Calculated properties

With PET-OMat-S (machine-learned potential), we obtain for Ge substituting for Ga (next to 2 N) in Ga3NAs2 (C2221) (1 in 12) a substitution energy of 1.03 eV. With MACE-MPA-0 (machine-learned potential), we obtain for Au-site Ni (Ni_Au) in Au2Zn3 (P-3m1) (1 of 18 replaced) a substitution energy of 0.19 eV. Calculations on In-site Zn (Zn_In) in D019 Ti3In (1 of 6 replaced) with HSE06 yield a substitution energy of 0.57 eV. With r2SCAN, we obtain for Zr-site Mo (Mo_Zr) (14-fold site) in Zr5Si3 (Fmmm) (1 of 20 replaced) a substitution energy of 0.16 eV. Calculations on Mg substituting for Nb (7-fold site) in Nb5Te4 (I4/m) (1 in 15) with HSE06 yield a substitution energy of -0.15 eV. Calculations on Al-site Cd (Cd_Al) in AuAl (P-31m) (1 of 18 replaced) with MACE-MPA-0 (machine-learned potential) yield a substitution energy of 0.52 eV. With HSE06, we obtain for O-site S (S_O) (site 1 of 4) in modified spinel zinc silicate (1 of 16 replaced) a substitution energy of 4.38 eV. With r2SCAN+D3(BJ), we obtain for As substituting for P in Y4PSe2S (P2/m) (1 in 4) a substitution energy of 0.37 eV. With PBEsol, we obtain for Zr substituting for Ta (site 1 of 3) in Hf3Ta4NbC8 (P2/m) (1 in 8) a substitution energy of -0.35 eV. With PBEsol, we obtain for La substituting for Sr (next to 12 Al and 4 Sr) in Sr3CaAl8 (P3m1) (1 in 9) a substitution energy of -0.65 eV. Calculations on Cd substituting for Ir in K2NaIrH6 (Fm-3m) (1 in 4) with PET-OMat-S+D3(BJ) (machine-learned potential) yield a substitution energy of 2.90 eV. Calculations on Al substituting for B (6-fold site) in Ru2B3 (P63/mmc) (1 in 24) with SCAN+rVV10 (remark: doubtful: it includes the strain energy of another functional's geometry) yield a substitution energy of 1.40 eV. With PBEsol, we obtain for Na-site Mg (Mg_Na) in juangodoyite Na2CuC2O6 (1 of 8 replaced) a substitution energy of -1.20 eV. With r2SCAN, we obtain for Ta-site Ge (Ge_Ta) in tantalum disilicide (P3_112) (1 of 9 replaced) a substitution energy of 4.99 eV. With LDA, we obtain for Al-site Zn (Zn_Al) in In3Al2P5 (C2/m) (1 of 6 replaced) (remark: doubtful: it includes the strain energy of another functional's geometry) a substitution energy of 1.10 eV. With PBEsol, we obtain for Ge-site Ga (Ga_Ge) in HfGeS (P4/nmm) (1 of 8 replaced) a substitution energy of -0.21 eV. Calculations on Ga-site Ge (Ge_Ga) (next to 1 Ga, 1 S and 2 Te) in a sheet of Ga2TeS (1 of 16 replaced) with PET-MAD-S 1.6+D3(BJ) (machine-learned potential) yield a substitution energy of 1.33 eV. With PET-OMAD-S (machine-learned potential), we obtain for Al substituting for Zn in Ni3ZnC (Pm-3m) (1 in 8) a substitution energy of -0.74 eV. Calculations on Si-site Ru (Ru_Si) in wurtzite-stannite Cu2HgSiS4 (1 of 4 replaced) with PET-OMat-S (machine-learned potential) yield a substitution energy of 2.05 eV. With rev-vdW-DF2, we obtain for Te-site As (As_Te) (site 2 of 4) in HfTiTe4 (P-3m1) (1 of 24 replaced) a substitution energy of 0.74 eV. With HSE06, we obtain for Ta-site Mo (Mo_Ta) in C14 TaCo2 (1 of 12 replaced) (remark: doubtful) a substitution energy of -0.04 eV. With PBEsol, we obtain for Hg substituting for Ga (4-fold site) in ScIr2Ga7 (Fmmm) (1 in 21) a substitution energy of 0.93 eV. With PET-OMat-S (machine-learned potential), we obtain for Al substituting for Co in CaCoGa4 (P21/m) (1 in 4) a substitution energy of 0.55 eV. Calculations on Pb substituting for Sb in Ca5Sb3 (P63/mcm) (1 in 12) with PET-MAD-S 1.6 (machine-learned potential) yield a substitution energy of 1.06 eV.